NiTi7Si8 (Cm, no. 8) (-3% equibiaxial strain in (001)) was studied in GGA-PBE, where its strain-induced change in total energy equals 19.38 meV/atom and its mean biaxial stress (tension positive) equals -7.172 GPa.

CoFeLi2P2 (P-4m2, no. 115) (+0.5% equibiaxial strain in (001)) was studied in CHGNet 0.3.0 (machine-learned potential), where its strain-induced change in total energy equals 0.136 meV/atom and its mean biaxial stress (tension positive) equals 0.515 GPa.

Ga6SeS5 (Cm) (+2% biaxial strain in the (100) plane) was studied in PBE+D3(BJ), where its strain-induced change in total energy equals 3.319 meV/atom and its mean biaxial stress (tension positive) equals 1.281 GPa.

Ir5Sn7 (I4mm) (-3% biaxial strain in the (001) plane) was studied in GGA-PBE, where its strain-induced change in total energy equals 34.41 meV/atom and its mean biaxial stress (tension positive) equals -9.621 GPa.

Within MACE-MPA-0 (machine-learned potential), hexagonal NiMnGe (P6_3/mmc, no. 194) (+3% strain along [1-100], no Poisson relaxation) is found to have a strain-induced change in total energy of 8.235 meV/atom and a uniaxial stress σ (positive in tension) of 6.495 GPa.

ordered In0.75Ga0.25Se (Pm, no. 6) (-3.6% strain along [100], no Poisson relaxation) was studied in PET-OMat-S+D3(BJ) (machine-learned potential), where its strain-induced change in total energy equals 8.056 meV/atom and its uniaxial stress σ (positive in tension) equals -2.635 GPa.

Within SevenNet-l3i5 (machine-learned potential), MnCoAgSn (F-43m) (-0.8% uniaxial strain along [111]) is found to have a strain-induced change in total energy of 0.310 meV/atom and a uniaxial stress σ (positive in tension) of -0.789 GPa.

Ge5Si (P3m1, no. 156) (+0.75% equibiaxial strain in (11-20)) was studied in Tersoff (force field), where its strain-induced change in total energy equals 1.395 meV/atom and its mean biaxial stress (tension positive) equals 1.325 GPa.

Within PET-MAD-S 1.6 (machine-learned potential), Mo2Hf2CN3 (P-6m2, no. 187) (ε_[11-20] = -1.5%, uniaxial) is found to have a strain-induced change in total energy of 2.894 meV/atom and a uniaxial stress σ (positive in tension) of -5.621 GPa.

rocksalt nickel(II) oxide (-1.6% equibiaxial strain in (110)) was studied in rigid-ion Morse (force field) (remark: not the ground state), where its strain-induced change in total energy equals 5.890 meV/atom and its mean biaxial stress (tension positive) equals -6.563 GPa.

Within MACE-MPA-0 (machine-learned potential), Ni9Fe2Mn (Cmmm, no. 65) (+0.8% equibiaxial strain in (001)) is found to have a strain-induced change in total energy of 1.235 meV/atom and a mean biaxial stress (tension positive) of 2.152 GPa.

Within MACE-MPA-0 (machine-learned potential), ordered FeGe0.25Si0.75 (R3, no. 146) (-1% equibiaxial strain in (0001)) is found to have a strain-induced change in total energy of 2.767 meV/atom and a mean biaxial stress (tension positive) of -4.038 GPa.

BiAgZn2O4 (Pmc2_1, no. 26) (+4.5% equibiaxial strain in (001)) was studied in GGA-PBEsol (remark: doubtful), where its strain-induced change in total energy equals 26.18 meV/atom.

TiZrBa2O6 (P4mm, no. 99) (+3% equibiaxial strain in (110)) was studied in rigid-ion Morse (force field) (remark: doubtful), where its strain-induced change in total energy equals 24.40 meV/atom and its mean biaxial stress (tension positive) equals 8.981 GPa.

Within GGA-PBE, Ni4CeSi (Cmmm, no. 65) (+1.5% equibiaxial strain in (001)) is found to have a strain-induced change in total energy of 4.591 meV/atom and a mean biaxial stress (tension positive) of 3.253 GPa.

Sn2GeSiO8 (Pmmm, no. 47) (ε_[100] = +0.8%, uniaxial) was studied in rigid-ion Morse (force field), where its strain-induced change in total energy equals 0.744 meV/atom and its uniaxial stress σ (positive in tension) equals 2.836 GPa.

A nanosheet of SnSe (tin monoselenide) (in-plane ε_xx = ε_yy = +2%) was studied in PET-OMat-S (machine-learned potential), where its strain-induced change in total energy equals 5.271 meV/atom and its mean normal membrane stress (tension positive) equals 0.827 N/m.

Within GGA-PBEsol, ordered Ta0.5Nb0.5P (Cm, no. 8) (+0.8% equibiaxial strain in (010)) is found to have a strain-induced change in total energy of 2.100 meV/atom and a mean biaxial stress (tension positive) of 2.686 GPa.

Within PBE+D3, BiLiCs2Br6 (Fm-3m, no. 225) (+1% strain along [111], no Poisson relaxation) is found to have a strain-induced change in total energy of 0.475 meV/atom and a uniaxial stress σ (positive in tension) of 0.374 GPa.

Re4Y2SiGeC2 (Amm2, no. 38) (biaxially strained by +2.4% in the (001) plane, cell otherwise fixed) was studied in SevenNet-0 (machine-learned potential), where its strain-induced change in total energy equals 20.87 meV/atom and its mean biaxial stress (tension positive) equals 8.329 GPa.

HfLi5P3 (C2/c, no. 15) (-2.4% equibiaxial strain in (001)) was studied in GGA-PBEsol, where its strain-induced change in total energy equals 6.461 meV/atom and its mean biaxial stress (tension positive) equals -2.539 GPa.

Within GFN1-xTB (tight binding), a sheet of W3S4Se2 (+3% biaxial strain in its plane) is found to have a strain-induced change in total energy of 21.39 meV/atom and a mean normal membrane stress (tension positive) of 3.582 N/m.

Within EAM (force field), Ni2PtFe (Pmma, no. 51) (ε_[100] = +1.2%, uniaxial) is found to have a strain-induced change in total energy of 0.655 meV/atom and a uniaxial stress σ (positive in tension) of 1.446 GPa.

Within SevenNet-0 (machine-learned potential), ordered Si2.5Ge0.5P4 (Pm, no. 6) (+3% equibiaxial strain in (010)) is found to have a strain-induced change in total energy of 10.38 meV/atom and a mean biaxial stress (tension positive) of 2.446 GPa.

Within GGA-PBE, cubic BTO (Pm-3m, no. 221) (-1.6% equibiaxial strain in (001)) is found to have a strain-induced change in total energy of 7.225 meV/atom and a mean biaxial stress (tension positive) of -5.436 GPa.

Within GGA-PBEsol, HfZrO4 (P-4m2) (+1.6% uniaxial strain along [110], other dimensions held) is found to have a strain-induced change in total energy of 3.919 meV/atom and a uniaxial stress σ (positive in tension) of 7.559 GPa.

Zr3Mo3Si2 (R32) (+2% biaxial strain in the (0001) plane) was studied in PET-OMAD-S (machine-learned potential), where its strain-induced change in total energy equals 11.39 meV/atom and its mean biaxial stress (tension positive) equals 5.388 GPa.

CoLa2O4 (I4/mmm, no. 139) (-2.4% equibiaxial strain in (001)) was studied in SevenNet-l3i5 (machine-learned potential), where its strain-induced change in total energy equals 7.791 meV/atom and its mean biaxial stress (tension positive) equals -3.451 GPa.

ordered Si0.5Ge0.5 (Pmna, no. 53) (+3% shear, axes [100] and [010]) was studied in PW91, where its strain-induced change in total energy equals 2.563 meV/atom and its shear stress component equals 1.238 GPa.

WO3 (Pm-3m) (-3% uniaxial strain along [110], other dimensions held) was studied in GGA-PBE, where its strain-induced change in total energy equals 16.36 meV/atom and its uniaxial stress σ (positive in tension) equals -12.96 GPa.

Within GGA-PBEsol, elpasolite dipotassium sodium hexafluoroaluminate (-0.75% equibiaxial strain in (111)) is found to have a strain-induced change in total energy of 0.453 meV/atom and a mean biaxial stress (tension positive) of -0.711 GPa.

TaGaCaSrO6 (I-4, no. 82) (+2.4% equibiaxial strain in (001)) was studied in MACE-MPA-0 (machine-learned potential), where its strain-induced change in total energy equals 9.481 meV/atom and its mean biaxial stress (tension positive) equals 4.917 GPa.